With LAK, we obtain for RbInCuN₂ (rubidium indium copper nitride) in P-4m2 a density of electronic states g(E) within roughly 0.2 eV on either side of the Fermi level of 0.136 states/eV per atom, a near-E_F spin polarization of -98.08 % and a highest spin moment of any atom of 0.431 Bohr magnetons.
Calculations on Hf₃Ge₂ (hafnium germanide) in P4/mbm (+3.6% [110] uniaxial strain, lateral dimensions fixed) with DFT-PBEsol yield a density of electronic states g(E) within roughly 0.2 eV on either side of the Fermi level of 0.700 states/eV per atom, a strain-induced change in total energy of 17.74 meV per atom and a uniaxial tensile stress (negative in compression) of 8.011 GPa.
Calculations on TaMnNiAl intermetallic in F-43m (lattice parameters set to TaMnIrAl values) with DFT-PBE yield a density of electronic states g(E) within roughly 0.2 eV on either side of the Fermi level of 0.797 states/eV per atom, an average electron speed at the Fermi level of 2.825 10⁵ m/s and a highest spin moment of any atom of 0.001 Bohr magnetons.
Calculations on L21 MnCo₂Ge (lattice parameters set to MnCo₂Si values) with PW91 yield a density of electronic states g(E) within roughly 0.2 eV on either side of the Fermi level of 0.296 states/eV per atom, an average electron speed at the Fermi level of 5.359 10⁵ m/s, a near-E_F spin polarization of 98.67 % and a highest spin moment of any atom of 2.903 Bohr magnetons. As measured, unstrained MnCo2Ge (Fm-3m) has an ordered moment of 3.61 μB (for Mn, spin moment, neutron scattering).
With DFT (LDA), we obtain for SrZrNi4Si4 in P4mm a density of electronic states g(E) within roughly 0.2 eV on either side of the Fermi level of 0.594 states/eV per atom.
With DFT-PBE, we obtain for MnZn intermetallic in Pm-3m a density of electronic states g(E) within roughly 0.2 eV on either side of the Fermi level of 0.492 states/eV per atom, an average electron speed at the Fermi level of 2.884 10⁵ m/s, a near-E_F spin polarization of -54.34 % and a highest spin moment of any atom of 2.770 Bohr magnetons. Measurements on Mn0.50Zn0.50 (alloy, β1, CsCl type, Pm-3m) find an ordered moment of 3.4 μB (for Mn, canted, total Mn moment, neutron diffraction).
Calculations on hcp nickel in P6₃/mmc with MS2 yield a density of electronic states g(E) within roughly 0.2 eV on either side of the Fermi level of 0.933 states/eV per atom, a near-E_F spin polarization of -66.46 % and a highest spin moment of any atom of 0.780 Bohr magnetons. In the lab, Ni (fcc, Fm-3m) shows an ordered moment of 0.6 μB (for Ni, 0 K, neutron diffraction).
Calculations on TiFePdSi₂ (titanium iron palladium silicide) in I-4m2 (lattice parameters set to ZrFePdSi₂ values) with DFT-PBEsol yield a density of electronic states g(E) within roughly 0.2 eV on either side of the Fermi level of 0.719 states/eV per atom.
With rev-vdW-DF2, we obtain for PbCdSe₂ (lead cadmium selenide) in P-6m2 (lattice parameters set to PbZnSe₂ values) a density of electronic states g(E) within roughly 0.2 eV on either side of the Fermi level of 0.413 states/eV per atom.
Calculations on V₂CO in P-6m2 with PBEsol+U yield a density of electronic states g(E) within roughly 0.2 eV on either side of the Fermi level of 0.353 states/eV per atom and an average electron speed at the Fermi level of 2.616 10⁵ m/s.
Calculations on TiWN (titanium tungsten nitride) in Cm (ε_biax = -1.5% in the (001) plane) with DFT-r2SCAN yield a density of electronic states g(E) within roughly 0.2 eV on either side of the Fermi level of 0.329 states/eV per atom, a strain-induced change in total energy of 8.428 meV per atom and an average of the two in-plane principal stresses (tension taken as positive) of -7.520 GPa.
With PBE+rVV10L, we obtain for Li₂NbOsO₆ (lithium niobium osmium oxide) in R3 a density of electronic states g(E) within roughly 0.2 eV on either side of the Fermi level of 0.590 states/eV per atom.
With DFT-PBE, we obtain for orthorhombic NiGe in Pnma (at 3 GPa) a density of electronic states g(E) within roughly 0.2 eV on either side of the Fermi level of 0.285 states/eV per atom.
With LDA (VWN), we obtain for CdSe in Fm-3m (+3.6% uniaxial strain along [111]) (remark: doubtful) a density of electronic states g(E) within roughly 0.2 eV on either side of the Fermi level of 0.242 states/eV per atom.
Calculations on AlFe₂Si (aluminum iron silicide) in Fm-3m with DFT-r2SCAN yield a density of electronic states g(E) within roughly 0.2 eV on either side of the Fermi level of 0.720 states/eV per atom and an average electron speed at the Fermi level of 3.395 10⁵ m/s.
With DFT-r2SCAN, we obtain for NbMoCo4 in F-43m a density of electronic states g(E) within roughly 0.2 eV on either side of the Fermi level of 1.722 states/eV per atom.
Calculations on TiMoS₂Se₂ in Pm with PBE+D3(BJ) yield a density of electronic states g(E) within roughly 0.2 eV on either side of the Fermi level of 0.603 states/eV per atom.
Calculations on vanadium(II) selenide (VSe) in Fm-3m with DFT-PBEsol (remark: not the ground state) yield a density of electronic states g(E) within roughly 0.2 eV on either side of the Fermi level of 1.515 states/eV per atom, an average electron speed at the Fermi level of 2.041 10⁵ m/s, a near-E_F spin polarization of 82.99 %, a Hill shear modulus of 17.22 GPa, an isotropic Young's modulus in the Voigt–Reuss–Hill (VRH) scheme of 48.18 GPa and an elastic stiffness c11 of 185.1 GPa.
With DFT-PBE, we obtain for Ag₃Cu₃Sn₂ intermetallic in Pm (ε_biax = -1% in the (001) plane) a density of electronic states g(E) within roughly 0.2 eV on either side of the Fermi level of 0.248 states/eV per atom, a strain-induced change in total energy of 0.717 meV per atom and an average of the two in-plane principal stresses (tension taken as positive) of -0.577 GPa.
With DFT-PBE, we obtain for ThCr2Si2-type Co₂ScSi₂ a density of electronic states g(E) within roughly 0.2 eV on either side of the Fermi level of 0.529 states/eV per atom, a direction-averaged Drude plasma frequency of 3.854 eV, a basal-plane Drude plasma energy ħω_p of 3.295 eV, an unscreened plasma frequency along c of 4.781 eV, a mean ρ_0 × λ over crystal directions of 14.12 10⁻¹⁶ Ω m² and a ρλ perpendicular to the c-axis of 17.21 10⁻¹⁶ Ω m².
With DFT-r2SCAN, we obtain for HfSnSe₄ (hafnium tin selenide) in Cmmm (lattice parameters set to TiSnSe₄ values) a density of electronic states g(E) within roughly 0.2 eV on either side of the Fermi level of 0.114 states/eV per atom.
With rev-vdW-DF2, we obtain for WMnP₂Br₂ in P-6m2 a density of electronic states g(E) within roughly 0.2 eV on either side of the Fermi level of 0.418 states/eV per atom, a near-E_F spin polarization of -44.72 % and a highest spin moment of any atom of 4.311 Bohr magnetons.
With DFT-r2SCAN, we obtain for ZrCo₂ intermetallic in Fd-3m (ε_biax = +1.5% in the (001) plane) a density of electronic states g(E) within roughly 0.2 eV on either side of the Fermi level of 1.243 states/eV per atom, a strain-induced change in total energy of 5.559 meV per atom and an average of the two in-plane principal stresses (tension taken as positive) of 4.241 GPa.
With DFT-r2SCAN, we obtain for TiTaCSi in R3m a density of electronic states g(E) within roughly 0.2 eV on either side of the Fermi level of 0.553 states/eV per atom and an average electron speed at the Fermi level of 4.632 10⁵ m/s.
With DFT-PBE, we obtain for InBC in P-6m2 a density of electronic states g(E) within roughly 0.2 eV on either side of the Fermi level of 0.255 states/eV per atom and an average electron speed at the Fermi level of 7.161 10⁵ m/s.
Calculations on wolfram (W) in Im-3m with DFT-PBEsol yield a density of electronic states g(E) within roughly 0.2 eV on either side of the Fermi level of 0.450 states/eV per atom, an average electron speed at the Fermi level of 8.245 10⁵ m/s, a Hill shear modulus of 157.0 GPa, an isotropic Young's modulus in the Voigt–Reuss–Hill (VRH) scheme of 405.8 GPa, an elastic stiffness c11 of 547.8 GPa and an elastic stiffness c12 of 215.1 GPa. Experiment gives W (Im-3m) a shear modulus of 153 GPa (bcc), a Young's modulus of 411 GPa (bcc), a C11 of 501 GPa (bcc, single crystal, 298 K) and a C12 of 205.8 GPa (single crystal, 293 K, ultrasonic).
With DFT-PBEsol, we obtain for B1 scandium monosulphide (ε_biax = +1.5% in the (111) plane) a density of electronic states g(E) within roughly 0.2 eV on either side of the Fermi level of 0.510 states/eV per atom, an average electron speed at the Fermi level of 7.385 10⁵ m/s, a strain-induced change in total energy of 3.177 meV per atom and an average of the two in-plane principal stresses (tension taken as positive) of 2.163 GPa.
With DFT (LDA), we obtain for SrCoNO₂ in P4/mmm a density of electronic states g(E) within roughly 0.2 eV on either side of the Fermi level of 0.763 states/eV per atom, a near-E_F spin polarization of -32.73 % and a highest spin moment of any atom of 0.322 Bohr magnetons.
Calculations on CaCu5-type LaNi5 in P6/mmm with MS2 yield a density of electronic states g(E) within roughly 0.2 eV on either side of the Fermi level of 0.662 states/eV per atom, a near-E_F spin polarization of -51.83 % and a highest spin moment of any atom of 0.473 Bohr magnetons.
With revPBE, we obtain for Ti₂MnOs intermetallic in Fm-3m (at 4.5 GPa) a density of electronic states g(E) within roughly 0.2 eV on either side of the Fermi level of 0.656 states/eV per atom, an average electron speed at the Fermi level of 4.345 10⁵ m/s, a near-E_F spin polarization of -24.60 % and a highest spin moment of any atom of 0.619 Bohr magnetons.
Calculations on MnP-type iron(III) phosphide with WC (remark: doubtful) yield a density of electronic states g(E) within roughly 0.2 eV on either side of the Fermi level of 0.262 states/eV per atom.
With vdW-DF, we obtain for Hf2ZrS5Te in P3m1 (+1.6% biaxial strain in the (0001) plane) (remark: doubtful) a density of electronic states g(E) within roughly 0.2 eV on either side of the Fermi level of 0.136 states/eV per atom.